Calculated properties

PBEsol, with the gap widened to HSE06's predicts that ordered Sr₀.₂₅Ca₀.₇₅O (Pm3̄m) has an ε∞ (scissor-corrected to the HSE06 gap) of 3.4 and a static dielectric constant ε0 with a scissor correction to the HSE06 gap of 22.9.
r2SCAN meta-GGA predicts that Ca4Pd3 (I-43d) (no spin) has a calculated energy band gap of 0.00 eV.
r2SCAN meta-GGA predicts that NbVW₂ (Immm) has a net magnetic moment μ of 0.00 μB/atom.
DFT (PBEsol) gives the Ca₃Pd₂Ga₂(110) surface (Pbcm) a work function φ of 3.19 eV.